Relaxed structures from a DFT study of an As vacancy near the interface of Al2O3 on As-terminated In0.5Ga0.5As(001)

They can include metastable forms and reference structures, such as a clean host or a free molecule. Learned potentials proposed many of the starting structures, and made any amorphous part.

A periodic cell (Al116As111Ga48H8In48O162, charge -2, net moment 1 μB), relaxed in HSE06:
493
Lattice="11.849 11.7451 0 -11.849 11.7451 0 -0.5169 -0.4714 31.2563" pbc="T T T"
As 4.159 4.697 0.19
As -10.897 12.458 0.226
As 0.958 12.451 0.229
As -3.898 13.787 0.236
As 7.945 13.789 0.234
As 4.157 16.419 0.19
As -3.706 7.706 0.276
As -3.719 19.453 0.276
As -1.191 4.796 0.39
H 5.26 5.729 0.385
As -1.195 16.54 0.398
H 5.256 17.453 0.388
As 0.671 6.467 0.49
As 0.67 18.209 0.499
As -8.369 9.33 0.629
As 3.474 9.326 0.624
As -2.222 9.657 0.651
As 9.609 9.661 0.653
In -0.036 2.725 1.571
In -6.045 8.686 1.554
In 5.793 8.686 1.559
Ga -9.177 11.448 1.618
Ga 2.675 11.441 1.625
In -0.036 14.464 1.568
In -6.114 14.661 1.674
In 5.74 14.65 1.693
Ga -3.304 11.711 1.757
Ga 8.531 11.718 1.762
Ga 2.636 5.686 1.9
Ga -2.824 5.889 1.876
In -0.134 8.569 1.902
Ga 2.639 17.415 1.897
Ga -2.836 17.637 1.876
In -0.149 20.316 1.896
As -7.713 13.029 3.018
As 4.136 13.016 3.038
As -4.452 4.374 3.13
As -1.741 13.094 3.115
As 10.096 13.103 3.117
As -4.457 16.114 3.122
As 4.199 7.158 3.185
As -4.581 10.13 3.208
As 7.252 10.138 3.212
As 4.203 18.892 3.169
As 1.433 4.082 3.296
As 1.417 10.091 3.317
As 1.434 15.817 3.297
As 1.403 21.842 3.303
As -1.684 7.24 3.527
As -1.703 18.995 3.524
In -6.171 11.626 4.645
Ga -3.142 14.527 4.6
Ga 8.711 14.54 4.616
In 5.723 5.679 4.703
Ga 2.822 8.592 4.715
In -0.24 11.577 4.684
In 5.663 11.606 4.68
In 11.596 11.583 4.677
Ga -8.984 14.436 4.699
Ga 2.862 14.43 4.709
In 5.733 17.438 4.709
Ga 2.815 20.33 4.674
In -0.1 5.604 4.801
Ga -3.177 8.708 4.79
Ga 8.649 8.715 4.79
In -0.114 17.347 4.777
As -7.7 10.09 6.117
As -10.419 12.993 6.131
As -4.502 13.048 6.085
As 7.322 13.067 6.098
As -1.785 4.188 6.194
As 4.193 4.166 6.181
As 1.486 7.124 6.211
As -4.543 7.187 6.191
As -1.779 10.137 6.22
As 4.159 10.077 6.198
As 10.045 10.153 6.215
As 1.441 12.983 6.155
As -1.798 15.934 6.165
As 4.185 15.928 6.182
As -4.561 18.924 6.181
As 1.452 18.89 6.178
Ga -3.138 5.716 7.644
In -0.155 8.612 7.644
Ga -9.071 11.511 7.608
Ga -3.151 11.608 7.64
Ga 8.666 11.62 7.635
In -0.163 14.475 7.622
Ga -3.164 17.447 7.624
Ga 2.798 17.422 7.637
In -0.189 20.363 7.637
In -0.121 2.74 7.652
Ga 2.821 5.638 7.677
In 5.715 8.584 7.737
In -6.111 8.68 7.668
Ga 2.783 11.525 7.675
In -6.065 14.454 7.656
In 5.774 14.487 7.672
As -7.661 12.922 9.047
As -4.514 4.261 9.121
As -1.75 7.152 9.129
As 1.451 10.039 9.149
As -10.45 10.092 9.107
As -4.501 10.146 9.118
As 7.324 10.133 9.112
As -1.76 13.032 9.097
As 4.159 13.02 9.129
As 10.061 13.055 9.083
As -4.47 15.945 9.091
As 1.405 15.98 9.091
As -1.812 18.917 9.106
As 4.136 18.915 9.088
As 1.488 4.176 9.153
As 4.192 7.014 9.215
Ga -3.112 2.801 10.561
In -0.138 5.665 10.6
Ga 2.797 8.514 10.63
Ga -3.117 8.684 10.576
Ga 8.665 8.656 10.604
In -0.168 11.552 10.56
In 5.756 11.57 10.638
In 11.635 11.574 10.562
Ga -8.882 14.438 10.575
Ga -3.165 14.447 10.598
Ga 2.779 14.521 10.566
In -0.239 17.411 10.574
In 5.708 17.469 10.59
Ga 2.778 20.368 10.581
In -6 11.655 10.668
In -6.096 17.202 10.733
As 1.352 1.371 11.969
As -4.55 7.223 12.015
As 4.186 10.02 12.04
As -7.677 10.102 11.993
As 1.378 13.098 12.013
As 7.365 13.123 12.041
As -4.573 18.911 12.049
As 1.356 18.894 12.013
As -1.758 4.208 12.076
As 1.461 7.046 12.131
As 10.061 10.133 12.064
As -1.767 10.156 12.067
As -1.805 15.944 12.061
As 4.124 15.985 12.074
As -4.684 13.351 12.166
In -7.35 15.346 12.728
Ga -9.081 11.645 13.336
Ga 2.791 11.572 13.343
Ga -3.19 5.72 13.42
Ga -3.174 11.814 13.385
In -0.147 8.624 13.504
Ga 8.759 11.704 13.516
Ga -3.259 17.394 13.497
Ga 2.663 17.413 13.515
In -0.202 20.371 13.524
In -0.137 2.796 13.629
In 5.726 8.581 13.648
In -6.122 8.668 13.568
In -0.193 14.535 13.594
In 5.793 14.577 13.561
Ga 2.825 5.524 13.694
As -7.727 13.264 14.576
As -10.436 10.243 14.808
As -4.448 10.3 14.826
As 4.144 12.995 14.816
As -1.891 7.175 14.882
As 1.418 10.244 14.864
As 7.403 10.236 14.909
As -4.746 16.004 14.872
As -1.895 18.87 14.894
As 4.004 18.891 14.935
As -4.546 4.425 15.059
As 3.983 7.17 15.097
As -1.765 13.089 15.106
As 1.367 15.984 15.149
As -1.705 1.334 15.152
As 1.321 4.241 15.276
In -6.23 11.717 16.16
Ga -3.098 8.829 16.293
Ga 8.794 8.773 16.349
Ga -9.001 8.898 16.282
Ga -3.261 14.714 16.325
Ga 2.832 8.915 16.404
In 5.647 11.549 16.374
Ga -9.073 14.239 16.415
Ga 2.777 14.29 16.424
Ga -3.137 2.945 16.452
In 5.628 5.696 16.539
In -0.373 5.824 16.522
In -0.338 17.536 16.509
In -6.331 5.765 16.569
In -11.918 11.503 16.615
In -0.131 11.557 16.59
As 0.69 8.027 17.549
As 6.591 7.99 17.55
As -5.304 8.054 17.492
As 0.757 19.734 17.503
H -3.44 12.082 17.657
H 8.435 12.096 17.734
As -4.535 13.129 17.713
As 7.328 13.133 17.745
As -7.152 9.766 17.76
As -9.695 12.283 17.789
As 2.094 12.341 17.782
As -7.286 15.235 17.801
As 4.569 15.288 17.767
As -1.254 9.522 17.915
As -1.184 21.215 17.939
As 4.739 9.651 17.952
As -1.892 4.528 18.271
As -1.872 16.257 18.26
H 0.96 7.727 19.01
H 1.085 19.439 18.953
Al 2.987 3.984 19.428
Al 3.003 15.719 19.443
O -2.273 11.55 19.738
O 1.39 4.689 19.756
O -4.987 5.933 19.816
O 9.586 11.515 19.752
O 1.407 16.428 19.766
O -0.01 1.969 19.95
Al -0.179 3.759 19.857
Al 6.931 7.844 19.93
Al -4.954 7.878 19.886
Al -0.177 15.518 19.865
O -4.951 17.653 19.851
Al -3.234 5.733 19.973
O -0.006 13.727 19.977
Al -3.19 17.469 19.979
Al -10.276 12.806 20.072
Al 1.565 12.813 20.082
Al -4.374 13.508 20.135
O -4.929 9.644 20.192
O 6.95 9.602 20.238
Al 7.459 13.496 20.163
O 4.476 12.118 20.337
O -7.348 12.151 20.318
O -3.096 7.509 20.4
O -3.064 19.241 20.418
Al -1.453 1.06 20.494
O -2.725 2.339 20.524
Al -3.538 10.7 20.501
Al 8.311 10.686 20.528
Al 5.576 10.803 20.536
Al -1.456 12.826 20.494
O -2.721 14.105 20.524
O 3.814 5.182 20.564
Al -6.245 10.867 20.588
O 3.817 16.93 20.569
Al -7.333 13.79 20.659
O -9.133 14.274 20.683
O 2.742 14.273 20.683
O -5.708 14.577 20.69
O 6.105 14.554 20.704
Al 4.503 13.733 20.752
Al 5.48 5.748 20.875
Al -6.381 5.776 20.873
O -4.74 11.946 20.917
O 7.085 11.921 20.896
Al 2.127 5.855 21.048
Al 2.128 17.602 21.048
O -6.412 7.54 21.081
O 5.449 7.509 21.096
O -10.729 11.639 21.278
O 1.12 11.637 21.281
O 2.623 7.535 21.409
O 2.627 19.284 21.407
O -0.704 3.866 21.592
O -3.113 4.972 21.601
O 0.385 6.394 21.61
O -0.694 15.611 21.608
O -3.09 16.72 21.617
O 0.389 18.143 21.613
Al -2.03 8.273 21.652
Al -2.013 20.014 21.669
O -0.324 8.897 21.843
O -2.726 9.907 21.864
O 9.136 9.9 21.887
O -0.311 20.647 21.852
Al -2.517 3.335 22.008
Al -7.716 8.347 22.001
Al 4.141 8.324 21.999
O 4.716 10.041 21.991
O -7.129 10.066 21.994
Al -2.513 15.081 22.021
O -1.351 0.755 22.277
O -1.357 12.507 22.276
O -5.608 5.146 22.398
Al 1.069 7.861 22.388
Al -11.207 10.414 22.362
Al 0.633 10.409 22.36
Al -5.658 15.077 22.446
O -5.599 16.881 22.413
Al 1.078 19.611 22.387
O 1.99 4.766 22.496
O -7.414 14.425 22.458
O 4.427 14.418 22.496
Al 6.185 15.088 22.452
O 1.995 16.525 22.508
Al 2.715 3.182 22.647
Al 0.196 4.985 22.627
Al 0.196 16.738 22.636
O -4.043 14.314 22.665
O 7.797 14.313 22.651
Al 2.715 14.947 22.692
Al -3.926 5.907 22.915
Al -3.918 17.652 22.919
O -2.587 7.186 22.979
O -9.922 9.414 23.026
O 1.908 9.407 23.033
O -2.575 18.93 22.996
Al -2.12 10.888 23.2
Al 9.739 10.881 23.217
Al -0.427 1.864 23.315
O 1.248 2.436 23.279
Al -0.426 13.614 23.315
O 1.25 14.184 23.289
Al 4.794 10.989 23.546
Al -7.058 10.998 23.56
O -1.746 3.008 23.668
O -7.749 7.741 23.708
O 4.097 7.73 23.709
O 5.894 12.502 23.749
O -1.74 14.757 23.68
O -0.453 10.742 23.811
O -5.958 12.501 23.753
O -0.44 22.49 23.819
O -3.385 11.781 24.013
O 8.468 11.782 24.013
Al -4.382 13.242 24.019
Al 7.469 13.242 24.015
O 1.235 7.301 24.085
O -8.313 12.273 24.102
O 3.541 12.268 24.1
O 1.237 19.061 24.088
O -4.767 7.05 24.24
O 7.086 7.054 24.241
O -0.401 5.174 24.314
O -5.73 14.902 24.308
O 6.121 14.91 24.309
O -0.398 16.927 24.324
O -3.529 4.868 24.381
O -5.727 10.014 24.354
O 6.125 10.015 24.35
Al -7.215 13.704 24.412
Al 4.636 13.698 24.419
O -3.526 16.615 24.389
Al 2.577 8.575 24.546
O -2.81 9.446 24.51
O 9.046 9.449 24.527
O 3.229 3.296 24.588
Al -3.048 7.727 24.618
Al -9.27 8.585 24.55
O 3.225 15.045 24.601
Al -3.046 19.473 24.628
Al -6.468 7.189 24.774
Al 5.384 7.184 24.771
O -8.086 9.983 24.837
O 3.762 9.977 24.83
Al -1.888 4.294 24.889
Al -4.146 10.453 24.938
Al 7.703 10.454 24.939
Al -1.885 16.044 24.898
O -0.008 1.415 24.988
O -0.01 13.15 24.985
Al -5.173 4.65 25.09
Al -5.173 16.389 25.084
Al 1.553 2.404 25.171
Al 1.544 14.141 25.184
O 5.105 5.481 25.251
Al 0.826 6.083 25.313
O 5.102 17.23 25.253
Al 0.822 17.849 25.316
Al -11.964 11.483 25.389
Al -0.124 11.473 25.382
Al 3.025 11.454 25.649
Al -8.823 11.462 25.655
Al 3.593 4.608 25.783
O -3.951 13.418 25.81
O 7.898 13.421 25.807
Al 3.59 16.357 25.793
O 2.484 5.907 25.931
O -10.487 10.75 25.931
O 1.357 10.747 25.925
O 2.476 17.651 25.936
O -2.271 6.995 25.952
Al 5.312 9.849 25.966
Al -6.536 9.851 25.973
O -2.271 18.74 25.963
O 1.006 3.693 26.214
O -6.909 13.727 26.247
O 4.942 13.726 26.248
O 0.999 15.424 26.229
O -6.529 8.094 26.305
O 5.321 8.092 26.301
O 2.233 8.443 26.304
O 2.466 13.049 26.266
O -9.386 13.056 26.265
O 2.235 20.19 26.308
O -1.984 3.459 26.441
O -1.984 15.204 26.447
O -1.51 11.806 26.478
O 10.343 11.81 26.479
Al -2.325 1.677 26.598
O -4.742 10.244 26.576
O 7.105 10.244 26.576
Al -2.325 13.42 26.599
Al -5.297 14.093 26.748
Al 6.554 14.095 26.749
O -5.032 15.854 26.735
O 6.818 15.857 26.738
O 0.308 6.708 26.898
O -7.432 11.115 26.863
O 4.416 11.111 26.859
O 0.307 18.462 26.906
Al -1.248 7.551 27.235
Al -1.252 19.3 27.247
O -0.696 9.252 27.261
Al 1.145 9.559 27.329
O -0.695 21 27.269
Al 1.146 21.306 27.334
O 3.509 3.858 27.435
O 3.511 15.601 27.439
Al 2.157 6.99 27.457
Al -8.344 13.784 27.517
Al 3.504 13.78 27.518
Al 2.155 18.736 27.464
Al 1.123 3.659 27.952
Al -6.639 7.619 28.039
Al 5.212 7.619 28.034
Al -1.212 10.829 27.977
Al 10.638 10.834 27.979
Al 1.118 15.398 27.963
O 3.84 6.53 28.241
Al -4.154 10.018 28.238
Al 7.696 10.018 28.236
O 3.837 18.273 28.244
Al -2.149 3.711 28.3
Al -5.087 4.852 28.337
Al -2.151 15.454 28.303
Al -5.087 16.597 28.332
O -2.472 1.939 28.365
O -5.257 6.585 28.422
O 6.594 6.586 28.418
O -3.447 8.467 28.384
O 8.407 8.467 28.384
O -11.372 11.131 28.37
O 0.476 11.125 28.369
O -2.471 13.68 28.367
O -4.948 13.777 28.414
O 6.9 13.777 28.414
O 1.86 2.13 28.602
O 1.791 8.451 28.642
Al -7.091 11.223 28.624
Al 4.758 11.218 28.62
O 1.86 13.869 28.606
O 1.791 20.199 28.647
O -0.482 4.103 28.656
O -3.38 4.917 28.746
O 1.694 5.288 28.69
O -2.796 11.116 28.694
O 9.053 11.119 28.693
O -0.486 15.844 28.668
O -3.382 16.661 28.748
O 1.691 17.029 28.697
O -1.497 6.755 28.822
O -7.134 9.159 28.77
O 4.717 9.159 28.768
O -1.498 18.499 28.832
O -7.39 13.085 28.882
O 4.46 13.081 28.881
Al 3.622 4.89 28.957
O -5.296 11.176 28.985
O 6.554 11.175 28.984
Al 3.62 16.632 28.962
Al -3.401 6.86 29.097
Al -3.404 18.604 29.098
O -8.857 11.04 29.179
O 2.992 11.036 29.175
Al -3.854 12.55 29.187
Al 7.993 12.55 29.187
O -6.419 15.846 29.197
O 5.431 15.844 29.2
Al -0.073 5.726 29.33
Al -10.282 12.205 29.343
Al 1.567 12.197 29.343
Al -0.077 17.467 29.342
Al -8.773 9.279 29.578
Al 3.075 9.275 29.573
Al -6.179 14.103 29.686
Al 5.668 14.1 29.687
H -2.326 9.399 30.476
H -2.353 21.158 30.477

A periodic cell (Al116As111Ga48H8In48O162, charge -3), relaxed in HSE06:
493
Lattice="11.849 11.7451 0 -11.849 11.7451 0 -0.5169 -0.4714 31.2563" pbc="T T T"
As 4.159 4.692 0.188
As 0.954 12.447 0.227
As -10.894 12.462 0.224
As -3.901 13.786 0.233
As 7.943 13.788 0.23
As 4.157 16.414 0.182
As -3.706 7.704 0.274
As -3.722 19.448 0.274
As -1.19 4.793 0.387
H 5.263 5.721 0.383
As -1.2 16.534 0.397
H 5.26 17.444 0.382
As 0.672 6.465 0.491
As 0.666 18.204 0.499
As -8.368 9.332 0.628
As 3.473 9.321 0.622
As -2.223 9.655 0.651
As 9.607 9.656 0.651
In -0.038 2.724 1.576
In -6.047 8.684 1.558
In 5.788 8.679 1.569
Ga -9.178 11.448 1.622
Ga 2.669 11.434 1.626
In -0.042 14.458 1.571
In 5.736 14.642 1.692
In -6.115 14.656 1.684
Ga -3.306 11.708 1.76
Ga 8.531 11.713 1.762
Ga 2.637 5.682 1.904
Ga -2.825 5.886 1.874
In -0.137 8.565 1.907
Ga 2.64 17.41 1.89
Ga -2.839 17.631 1.877
In -0.152 20.311 1.899
As -7.716 13.025 3.024
As 4.134 13.007 3.035
As -4.457 4.372 3.122
As -1.746 13.089 3.119
As 10.094 13.098 3.115
As -4.459 16.111 3.128
As 4.199 7.151 3.192
As -4.584 10.129 3.209
As 7.253 10.133 3.211
As 4.201 18.886 3.164
As 1.433 4.079 3.3
As 1.416 10.085 3.321
As 1.439 15.81 3.289
As 1.401 21.839 3.301
As -1.685 7.233 3.529
As -1.705 18.988 3.524
Ga -3.145 14.522 4.611
Ga 8.703 14.537 4.61
Ga 2.82 8.585 4.726
In -6.17 11.627 4.656
In -0.241 11.572 4.689
In 5.659 11.596 4.681
In 11.595 11.58 4.683
Ga -8.986 14.435 4.712
Ga 2.863 14.423 4.708
In -6.128 17.417 4.72
In 5.73 17.434 4.708
Ga 2.817 20.327 4.672
In -0.097 5.601 4.813
Ga -3.178 8.705 4.79
Ga 8.646 8.707 4.797
In -0.109 17.339 4.771
As -7.705 10.087 6.116
As -10.423 12.989 6.136
As -4.514 13.056 6.103
As 7.316 13.064 6.091
As -1.798 4.182 6.186
As 4.19 4.162 6.196
As 1.492 7.115 6.226
As -4.55 7.186 6.188
As -1.783 10.133 6.222
As 4.165 10.065 6.203
As 10.043 10.148 6.216
As 1.444 12.978 6.154
As -1.789 15.93 6.157
As 4.184 15.923 6.18
As -4.56 18.92 6.189
As 1.454 18.885 6.171
In -0.136 2.739 7.65
Ga -3.144 5.713 7.642
In -0.155 8.607 7.648
Ga -9.061 11.515 7.62
Ga -3.155 11.608 7.644
Ga 8.655 11.614 7.633
In -0.161 14.47 7.623
Ga -3.157 17.434 7.628
Ga 2.798 17.42 7.638
In -0.184 20.355 7.637
Ga 2.832 5.636 7.715
In -6.114 8.683 7.67
Ga 2.785 11.514 7.674
In -6.073 14.464 7.7
In 5.772 14.48 7.673
In 5.704 8.56 7.76
As 1.463 4.162 9.149
As -4.518 4.257 9.121
As -1.762 7.15 9.125
As 1.458 10.029 9.149
As -10.453 10.089 9.103
As 7.326 10.123 9.11
As -4.513 10.154 9.121
As -7.695 12.939 9.074
As -1.754 13.026 9.097
As 4.159 13.011 9.131
As 10.05 13.045 9.077
As -4.463 15.969 9.102
As 1.406 15.978 9.092
As -1.808 18.917 9.104
As 4.133 18.916 9.09
As 4.237 6.973 9.257
Ga -3.114 2.794 10.563
In -0.149 5.659 10.594
Ga 2.815 8.49 10.618
Ga -3.125 8.685 10.571
Ga 8.679 8.661 10.616
In -0.163 11.544 10.557
In 11.601 11.54 10.56
In 5.758 11.555 10.64
Ga -8.968 14.418 10.639
Ga -3.167 14.448 10.591
Ga 2.78 14.516 10.567
In -0.239 17.413 10.578
In 5.706 17.468 10.59
Ga 2.777 20.377 10.587
In -6.006 11.678 10.677
In -6.048 17.148 10.864
As 1.282 1.313 11.969
As -4.555 7.225 12.015
As 4.188 10.006 12.042
As -7.682 10.115 11.999
As 1.381 13.091 12.015
As 7.362 13.116 12.044
As -4.53 18.934 12.042
As 1.358 18.896 12.016
As -1.764 4.203 12.08
As 1.438 7.056 12.122
As -1.765 10.149 12.061
As 10.054 10.124 12.077
As -1.801 15.943 12.063
As 4.123 15.984 12.076
As -4.667 13.354 12.181
In -7.481 15.45 12.578
Ga 2.793 11.56 13.341
Ga -9.078 11.675 13.349
Ga -3.193 5.721 13.419
Ga -3.166 11.807 13.367
In -0.154 8.624 13.499
Ga 8.754 11.697 13.524
Ga -3.25 17.402 13.505
Ga 2.665 17.418 13.52
In -0.19 20.378 13.534
In -0.143 2.78 13.63
In 5.735 8.555 13.64
In -6.124 8.68 13.567
In -0.193 14.53 13.595
In 5.791 14.572 13.561
Ga 2.753 5.506 13.681
As -7.696 13.321 14.535
As -10.421 10.248 14.818
As -4.447 10.306 14.825
As 4.143 12.989 14.818
As -1.896 7.175 14.884
As 1.428 10.228 14.867
As 7.399 10.225 14.914
As -4.705 15.972 14.881
As -1.878 18.872 14.904
As 4.006 18.898 14.942
As -4.549 4.424 15.06
As 3.981 7.131 15.082
As -1.755 13.078 15.109
As -1.713 1.327 15.161
As 1.371 15.981 15.151
As 1.297 4.227 15.298
In -6.242 11.742 16.132
Ga -3.098 8.834 16.29
Ga -8.997 8.906 16.299
Ga -3.224 14.723 16.342
Ga 8.799 8.769 16.356
Ga 2.845 8.881 16.393
In 5.644 11.536 16.373
Ga -9.058 14.219 16.397
Ga 2.779 14.287 16.426
Ga -3.144 2.938 16.451
In 5.649 5.67 16.519
In -0.388 5.816 16.526
In -0.327 17.536 16.516
In -6.327 5.771 16.569
In -11.917 11.497 16.619
In -0.119 11.55 16.584
As 0.69 8.016 17.544
As 6.589 7.978 17.546
As -5.3 8.058 17.496
As 0.765 19.733 17.518
H -3.44 12.063 17.651
H 8.426 12.094 17.733
As -4.522 13.124 17.703
As 7.318 13.13 17.745
As -7.138 9.784 17.761
As -9.695 12.279 17.793
As 2.102 12.34 17.788
As -7.287 15.215 17.817
As 4.571 15.289 17.771
As -1.247 9.519 17.912
As 4.739 9.64 17.955
As -1.181 21.211 17.951
As -1.905 4.525 18.278
As -1.857 16.259 18.274
H 0.962 7.719 19.006
H 1.093 19.44 18.969
Al 2.978 3.99 19.419
Al 3.006 15.72 19.444
O -2.269 11.546 19.744
O 1.384 4.693 19.756
O -4.987 5.934 19.822
O 9.582 11.516 19.753
O 1.411 16.427 19.774
O -0.012 1.969 19.95
Al -0.184 3.76 19.854
Al 6.931 7.841 19.924
Al -4.954 7.878 19.887
Al -0.172 15.518 19.873
O -4.946 17.649 19.854
Al -3.234 5.733 19.977
O -0.002 13.726 19.985
Al -3.185 17.467 19.981
Al -10.275 12.807 20.07
Al 1.568 12.809 20.084
Al -4.369 13.506 20.12
O -4.928 9.642 20.198
O 6.95 9.598 20.239
Al 7.458 13.492 20.158
O 4.472 12.118 20.343
O -7.351 12.162 20.321
O -3.097 7.508 20.406
O -3.064 19.24 20.42
Al -1.454 1.061 20.491
O -2.727 2.337 20.527
Al -3.54 10.7 20.502
Al 8.308 10.684 20.527
Al 5.571 10.798 20.525
Al -1.454 12.826 20.495
O -2.718 14.103 20.528
O 3.811 5.185 20.56
Al -6.252 10.869 20.569
Al -7.326 13.809 20.622
O 3.819 16.929 20.575
Al 4.507 13.735 20.749
O -9.139 14.281 20.686
O 2.742 14.276 20.695
O -5.694 14.583 20.684
O 6.109 14.554 20.706
Al 5.48 5.744 20.872
Al -6.381 5.777 20.878
O -4.743 11.947 20.907
O 7.081 11.919 20.894
Al 2.125 5.857 21.046
O -6.411 7.54 21.086
O 5.449 7.505 21.094
Al 2.13 17.602 21.052
O -10.731 11.645 21.282
O 1.121 11.636 21.287
O 2.621 7.537 21.412
O 2.627 19.285 21.409
O -0.704 3.862 21.593
O -3.112 4.972 21.605
O 0.383 6.394 21.612
O -0.687 15.603 21.619
O -3.085 16.719 21.62
O 0.39 18.143 21.617
Al -2.032 8.275 21.656
Al -2.013 20.015 21.667
O -0.325 8.896 21.848
O -2.727 9.909 21.868
O 9.136 9.901 21.887
O -0.311 20.649 21.853
Al -2.517 3.334 22.009
Al 4.143 8.321 21.996
Al -7.716 8.351 21.999
O 4.715 10.039 21.988
O -7.132 10.07 21.987
Al -2.513 15.079 22.024
O -1.352 0.756 22.277
O -1.357 12.508 22.28
O -5.607 5.146 22.403
Al 1.067 7.858 22.393
Al -11.207 10.416 22.362
Al 0.633 10.406 22.363
O -7.408 14.432 22.446
Al -5.656 15.075 22.439
O -5.597 16.881 22.412
Al 1.077 19.613 22.387
O 1.992 4.766 22.492
O 4.431 14.418 22.498
Al 6.187 15.087 22.453
O 1.998 16.527 22.514
Al 2.716 3.177 22.619
Al 0.198 4.982 22.625
Al 0.199 16.739 22.64
O -4.04 14.314 22.669
O 7.798 14.313 22.655
Al 2.716 14.945 22.679
Al -3.924 5.907 22.916
Al -3.916 17.653 22.917
O -2.589 7.187 22.983
O -9.923 9.416 23.025
O 1.904 9.404 23.039
O -2.571 18.931 22.996
Al -2.117 10.901 23.194
Al 9.742 10.888 23.212
Al -0.422 1.868 23.31
O 1.252 2.44 23.272
Al -0.423 13.619 23.313
O 1.253 14.185 23.288
Al 4.795 10.989 23.542
Al -7.058 11.002 23.551
O -1.745 3.006 23.669
O -7.749 7.744 23.707
O 4.1 7.73 23.708
O -1.74 14.755 23.685
O -0.455 10.74 23.813
O -5.958 12.502 23.753
O 5.895 12.502 23.753
O -0.439 22.493 23.82
O -3.386 11.781 24.014
O 8.469 11.783 24.014
Al -4.383 13.243 24.02
Al 7.47 13.242 24.017
O 1.24 7.293 24.087
O -8.314 12.277 24.096
O 3.541 12.268 24.098
O 1.236 19.065 24.088
O -4.768 7.045 24.247
O 7.088 7.058 24.238
O -0.401 5.171 24.312
O -5.728 10.014 24.348
O 6.126 10.015 24.347
O -5.729 14.902 24.306
O 6.122 14.912 24.312
O -0.397 16.929 24.327
O -3.527 4.867 24.381
Al -7.216 13.709 24.404
Al 4.636 13.7 24.417
O -3.524 16.618 24.39
Al -9.27 8.589 24.549
Al 2.579 8.571 24.546
O -2.812 9.442 24.518
O 9.048 9.449 24.528
O 3.234 3.298 24.584
Al -3.048 7.725 24.622
O 3.227 15.044 24.601
Al -3.044 19.474 24.627
Al -6.47 7.19 24.774
Al 5.387 7.185 24.769
O -8.087 9.988 24.833
O 3.764 9.977 24.828
Al -1.887 4.294 24.887
Al -4.148 10.45 24.934
Al 7.704 10.453 24.936
Al -1.885 16.045 24.9
O 0 1.42 24.983
O -0.005 13.151 24.982
Al -5.174 4.656 25.087
Al -5.171 16.387 25.08
Al 1.561 2.412 25.161
O 5.11 5.482 25.249
Al 1.549 14.141 25.181
Al 0.833 6.069 25.314
O 5.099 17.231 25.253
Al 0.822 17.853 25.316
Al -11.96 11.49 25.387
Al -0.122 11.475 25.381
Al 3.026 11.454 25.647
Al -8.822 11.468 25.651
Al 3.599 4.608 25.779
O -3.951 13.418 25.811
O 7.9 13.423 25.807
Al 3.588 16.357 25.791
O 2.495 5.911 25.932
O 1.358 10.749 25.924
O -10.485 10.753 25.929
O 2.476 17.653 25.936
O -2.269 6.99 25.954
Al 5.313 9.849 25.963
Al -6.537 9.854 25.968
O -2.269 18.741 25.963
O 1.012 3.706 26.203
O -6.909 13.729 26.244
O 4.943 13.728 26.248
O 1.002 15.423 26.227
O -6.532 8.097 26.303
O 5.322 8.093 26.3
O 2.236 8.446 26.304
O 2.468 13.048 26.265
O -9.386 13.062 26.26
O 2.236 20.192 26.307
O -1.981 3.46 26.441
O -1.984 15.205 26.449
O -1.507 11.809 26.477
O 10.347 11.816 26.477
Al -2.325 1.679 26.599
O -4.746 10.247 26.573
O 7.106 10.244 26.572
Al -2.325 13.421 26.6
Al -5.298 14.094 26.748
Al 6.554 14.099 26.746
O -5.031 15.855 26.733
O 6.819 15.861 26.735
O 0.314 6.706 26.894
O -7.433 11.119 26.859
O 4.418 11.111 26.856
O 0.308 18.467 26.905
Al -1.241 7.547 27.231
Al -1.252 19.303 27.247
O -0.694 9.251 27.259
Al 1.147 9.561 27.328
O -0.694 21.003 27.268
Al 1.148 21.31 27.332
O 3.51 3.86 27.433
O 3.51 15.601 27.439
Al 2.161 6.992 27.456
Al -8.342 13.786 27.513
Al 3.505 13.78 27.518
Al 2.155 18.739 27.464
Al 1.128 3.664 27.944
Al -6.639 7.622 28.037
Al 5.213 7.621 28.033
Al -1.212 10.828 27.975
Al 10.641 10.837 27.977
Al 1.121 15.399 27.962
O 3.842 6.532 28.242
Al -4.156 10.02 28.234
Al 7.698 10.018 28.233
O 3.838 18.275 28.242
Al -2.146 3.714 28.3
Al -5.085 4.856 28.334
Al -2.15 15.454 28.306
Al -5.085 16.599 28.329
O -2.471 1.941 28.365
O -5.257 6.588 28.417
O 6.596 6.587 28.414
O -3.45 8.469 28.382
O 8.41 8.468 28.38
O -11.37 11.135 28.367
O 0.476 11.125 28.367
O -2.471 13.681 28.368
O -4.949 13.779 28.413
O 6.901 13.779 28.411
O 1.859 2.133 28.595
O -0.478 4.105 28.65
O 1.791 8.452 28.641
Al -7.092 11.225 28.621
Al 4.759 11.219 28.618
O 1.86 13.868 28.605
O 1.793 20.203 28.646
O -3.377 4.92 28.743
O 1.696 5.29 28.688
O -2.797 11.118 28.689
O 9.053 11.121 28.687
O -0.483 15.845 28.666
O -3.38 16.662 28.746
O 1.691 17.032 28.694
O -1.493 6.757 28.821
O -7.134 9.162 28.767
O 4.717 9.161 28.766
O -1.497 18.5 28.832
O -7.39 13.088 28.879
O 4.462 13.082 28.879
Al 3.623 4.892 28.958
O -5.297 11.178 28.982
O 6.555 11.175 28.98
Al 3.621 16.634 28.96
Al -3.398 6.864 29.096
Al -3.403 18.606 29.099
O -8.857 11.043 29.175
O 2.993 11.036 29.173
Al -3.855 12.551 29.188
Al 7.992 12.551 29.185
O -6.418 15.848 29.194
O 5.433 15.847 29.195
Al -0.072 5.726 29.333
Al -10.281 12.209 29.341
Al 1.567 12.197 29.343
Al -0.076 17.467 29.343
Al -8.773 9.282 29.578
Al 3.076 9.275 29.574
Al -6.179 14.105 29.687
Al 5.67 14.103 29.686
H -2.323 9.399 30.477
H -2.35 21.152 30.476
